Computed values

BaBr3Cs (R-3c, rhombohedral)
functional: r2SCAN+rVV10
mean electron effective mass: 0.42 electron masses

Br2ClIPt (C2/m, monoclinic)
functional: PET-OMAD-S+D3(BJ) (machine-learned potential)
bulk modulus: 35 GPa

Al2LaScSi2 (P-3m1, trigonal)
functional: DFT-r2SCAN
calculated band gap: 0.00 eV

In2NP (P3m1), +0.75% biaxial strain in the (0001) plane
functional: LAK
volume: 21.4 Å³ per atom

lithium gallium diselenide (P-4m2, tetragonal)
functional: QSGW
calculated band gap: 3.41 eV
measured: LiGaSe2 (Pna21): band gap = 3.34 eV (single crystal, 298 K)

Ag4ScZr (P4/mmm, tetragonal)
functional: DFT-HSE06
density of states within about 0.4 eV of the Fermi level: 0.390 states/eV per atom

TeZr2 (P63/mmc, hexagonal)
functional: DFT (LDA)
remark: without LO-TO splitting
highest zone-center phonon frequency: 241 cm⁻¹

Cu2GeHgS2Se2 (C2, monoclinic)
functional: DFT-r2SCAN
lowest optical phonon at the zone centre (negative if imaginary): 39.85 cm⁻¹

Ag2I4Te (I4/m, tetragonal), +1.6% equibiaxial strain in (100)
functional: GFN1-xTB (tight binding)
energy relative to the unstrained cell: 1.739 meV/atom
mean in-plane stress, positive in tension: 0.475 GPa

Hg2Pb3Se3Te2 (Cm, monoclinic)
functional: PET-OMat-S (machine-learned potential)
formation energy: -0.30 eV per atom

silicon(IV) oxide (P21/c, monoclinic), -1.5% equibiaxial strain in (100)
functional: DFT-PBEsol
remark: doubtful: the cells may differ in a second way, such as a distortion that only some of them made, so their differences needn't come from the stated change
mean in-plane stress, positive in tension: -0.053 GPa

In2TaTi3 (P4/mmm, tetragonal), pressurized to 10 GPa
functional: SCAN+rVV10
density of states within about 0.2 eV of the Fermi level: 0.585 states/eV per atom

Al2RhRu2Ti (Cmmm, orthorhombic), under uniaxial strain of +2.4% in the [010] direction
functional: MACE-MPA-0 (machine-learned potential)
volume: 14.1 Å³ per atom

Pb3STe3Zn (R3m, rhombohedral)
functional: DFT-HSE06
remark: doubtful: the cell may not be fully relaxed
calculated band gap: 0.44 eV

BiCsS2 (R3m, rhombohedral)
functional: PET-OMat-S (machine-learned potential)
remark: without LO-TO splitting
highest zone-center phonon frequency: 242 cm⁻¹

NiPdSn (P4/nmm, tetragonal)
functional: PET-OMat-S (machine-learned potential)
formation energy: -0.32 eV per atom